PBEsol gives CrTi₂ (#63) (uniaxial [010] strain of -1.2%) an average DOS within approximately ±0.2 eV of the Fermi level of 1.361 states/eV per atom, a total energy per atom referenced to zero strain of 0.589 meV/atom and a stress along the uniaxial loading direction (positive for tension) of -1.465 GPa.
HSE06 gives BaWAs3 (C2/m) an average DOS within approximately ±0.2 eV of the Fermi level of 0.266 states/eV per atom.
HSE06 predicts that LaAg₂Si₂ (#123) has an average DOS within approximately ±0.2 eV of the Fermi level of 0.340 states/eV per atom.
WC predicts that VTi₂Si₃ (#38) (under biaxial strain of +1.6% in the (100) plane) has an average DOS within approximately ±0.2 eV of the Fermi level of 0.698 states/eV per atom.
LDA predicts that GeSn₈C (#160) has an average DOS within approximately ±0.2 eV of the Fermi level of 0.199 states/eV per atom.
v2-sregTM gives In₄NPAs₂ (#160) an average DOS within approximately ±0.2 eV of the Fermi level of 0.086 states/eV per atom.
LDA predicts that CuNi₅ (#123) (with the lattice vectors of Ni₅Ag) has an average DOS within approximately ±0.2 eV of the Fermi level of 1.682 states/eV per atom, a spin polarization near the Fermi level of -76.31 % and a maximum atom-resolved spin moment of 0.638 μ_B.
HSE06 predicts that Ta7Pt (I4/mmm) (-0.5% uniaxial strain along [100]) has an average DOS within approximately ±0.2 eV of the Fermi level of 0.583 states/eV per atom, a total energy per atom referenced to zero strain of 0.243 meV/atom and a stress along the uniaxial loading direction (positive for tension) of -1.009 GPa.
r2SCAN+rVV10 gives TiSeTe (P3m1) an average DOS within approximately ±0.2 eV of the Fermi level of 0.364 states/eV per atom and an avg. Fermi velocity vF of 3.308 10⁵ m/s.
PBEsol gives CaCd3 (Pm-3m) (on the lattice of CaIn3) an average DOS within approximately ±0.2 eV of the Fermi level of 0.576 states/eV per atom, an avg. Fermi velocity vF of 8.003 10⁵ m/s, an unscreened plasma energy averaged over polarisation directions of 7.307 eV and an orientationally averaged ρλ figure of merit of 9.116 10⁻¹⁶ Ω m².
rVV10 predicts that TiSnS2Se2 (Pm) (at 4 GPa) has an average DOS within approximately ±0.2 eV of the Fermi level of 0.293 states/eV per atom.
SCAN gives VTi₄C₄ (#87) (with the lattice vectors of Ti₄HfC₄) an average DOS within approximately ±0.2 eV of the Fermi level of 0.541 states/eV per atom.
PBEsol+SOC gives SnCo₂Mn (#225) an average DOS within approximately ±0.2 eV of the Fermi level of 0.334 states/eV per atom, a maximum atom-resolved spin moment of 3.167 μ_B and a maximum magnitude of the site-projected orbital moment of 0.035 μ_B. In the lab, SnCo2Mn (Fm-3m) shows an ordered moment of 4 μB (L2_1, for Mn).
LDA gives CdNiSnSe4 (I-4) (remark: not the ground state) an average DOS within approximately ±0.2 eV of the Fermi level of 0.744 states/eV per atom, a spin polarization near the Fermi level of -51.60 % and a maximum atom-resolved spin moment of 0.999 μ_B.
r2SCAN predicts that LiY₃Mg₂ (#123) has an average DOS within approximately ±0.2 eV of the Fermi level of 1.146 states/eV per atom.
HSE06 predicts that ZnAgLi₂Ba (#107) has an average DOS within approximately ±0.2 eV of the Fermi level of 0.463 states/eV per atom, a shear modulus (VRH average) of 10.53 GPa, an E_Hill of 27.06 GPa, an elastic modulus C11 of 31.72 GPa, an elastic modulus C12 of 13.86 GPa and an elastic modulus C13 of 16.84 GPa.
EV93 predicts that Co₃V (#221) has an average DOS within approximately ±0.2 eV of the Fermi level of 0.810 states/eV per atom and an avg. Fermi velocity vF of 2.781 10⁵ m/s.
LDA gives InZnPtMg (#216) an average DOS within approximately ±0.2 eV of the Fermi level of 0.288 states/eV per atom and an avg. Fermi velocity vF of 10.99 10⁵ m/s.
LDA predicts that CoIrMnGe (#216) (under 12 GPa) has an average DOS within approximately ±0.2 eV of the Fermi level of 0.575 states/eV per atom, an avg. Fermi velocity vF of 3.121 10⁵ m/s, a spin polarization near the Fermi level of -12.50 % and a maximum atom-resolved spin moment of 3.156 μ_B.
revTPSS gives RuScK₂O₆ (#38) an average DOS within approximately ±0.2 eV of the Fermi level of 0.397 states/eV per atom, a spin polarization near the Fermi level of -41.98 % and a maximum atom-resolved spin moment of 0.526 μ_B.
optB88-vdW predicts that TaMoPt2 (Cmmm) has an average DOS within approximately ±0.2 eV of the Fermi level of 0.722 states/eV per atom and an avg. Fermi velocity vF of 3.883 10⁵ m/s.
MS-PBEl gives SiB (#160) an average DOS within approximately ±0.2 eV of the Fermi level of 0.245 states/eV per atom and an avg. Fermi velocity vF of 13.58 10⁵ m/s.
r2SCAN predicts that V₂Ta₃ (#139) has an average DOS within approximately ±0.2 eV of the Fermi level of 1.555 states/eV per atom.
r2SCAN predicts that CuZr₃Hf₂ (#123) has an average DOS within approximately ±0.2 eV of the Fermi level of 1.045 states/eV per atom, an unscreened plasma energy averaged over polarisation directions of 3.996 eV, an ωp (basal plane) of 4.309 eV, a ħω_p,c of 3.280 eV, an orientationally averaged ρλ figure of merit of 11.92 10⁻¹⁶ Ω m² and a basal-plane ρλ of 9.963 10⁻¹⁶ Ω m².
TASK gives SrNiAuCd (R3m) (+3% biaxial strain in the (11-20) plane) an average DOS within approximately ±0.2 eV of the Fermi level of 0.374 states/eV per atom and an avg. Fermi velocity vF of 6.057 10⁵ m/s.
LDA gives Mo₂WTaP₄ (#38) an average DOS within approximately ±0.2 eV of the Fermi level of 0.369 states/eV per atom.
HSE06 predicts that TiAl2Si (Cmcm) has an average DOS within approximately ±0.2 eV of the Fermi level of 0.257 states/eV per atom.
LDA gives Ga2Al2N3P (Pmm2) an average DOS within approximately ±0.2 eV of the Fermi level of 0.034 states/eV per atom.
PBEsol gives Ti2VCN2 (I4/mmm) (on the lattice of Ti2HfCN2) an average DOS within approximately ±0.2 eV of the Fermi level of 0.498 states/eV per atom.
r2SCAN predicts that MnRuP4 (P2/m) has an average DOS within approximately ±0.2 eV of the Fermi level of 0.239 states/eV per atom, a spin polarization near the Fermi level of -40.24 % and a maximum atom-resolved spin moment of 2.275 μ_B.
optB88-vdW gives α-Zr (P63/mmc) an average DOS within approximately ±0.2 eV of the Fermi level of 1.142 states/eV per atom, an avg. Fermi velocity vF of 2.824 10⁵ m/s, an unscreened plasma energy averaged over polarisation directions of 3.997 eV, an ωp (basal plane) of 3.870 eV, a ħω_p,c of 4.240 eV and an orientationally averaged ρλ figure of merit of 13.52 10⁻¹⁶ Ω m².
r2SCAN-L predicts that RhIrBaP₂ (#119) has an average DOS within approximately ±0.2 eV of the Fermi level of 0.566 states/eV per atom.